{"formula": "MnAl (101) surface", "sg": "I4_1/amd, tetragonal", "case": "6.6 Å slab", "xc": "PBEsol", "DOS near EF (about ±0.2 eV) [states/eV per atom]": 0.852, "spin polarization around the Fermi energy [%]": -25.95, "maximum local spin moment [Bohr magnetons]": 3.412}
{"formula": "VTaC2 (100) surface", "sg": "C2/m, monoclinic", "case": "19.4 Å slab", "xc": "r²SCAN", "DOS near EF (about ±0.2 eV) [states/eV per atom]": 0.403}
{"formula": "Hf6In2N", "sg": "P-3m1, trigonal", "xc": "HSE06", "DOS near EF (about ±0.2 eV) [states/eV per atom]": 0.625}
{"formula": "TiNb2Mo4Al (10-10) surface", "sg": "R-3m, rhombohedral", "case": "6.5 Å slab", "xc": "PBEsol", "DOS near EF (about ±0.2 eV) [states/eV per atom]": 1.161}
{"formula": "SrCaPtAu", "sg": "F-43m, cubic", "xc": "TM", "DOS near EF (about ±0.2 eV) [states/eV per atom]": 0.476, "⟨vF⟩ [10⁵ m/s]": 6.751}
{"formula": "ordered Ta0.1Nb0.9 (101) surface", "sg": "P4/mmm, tetragonal", "case": "9.6 Å slab", "xc": "PBEsol", "DOS near EF (about ±0.2 eV) [states/eV per atom]": 1.129}
{"formula": "RhPt4Al5", "sg": "P4/m", "case": "(110) surface, 4.8 Å film", "xc": "HSE06", "DOS near EF (about ±0.2 eV) [states/eV per atom]": 0.366}
{"formula": "Hf2Ti3CN4", "sg": "I4mm, tetragonal", "xc": "HSEsol", "DOS near EF (about ±0.2 eV) [states/eV per atom]": 0.309}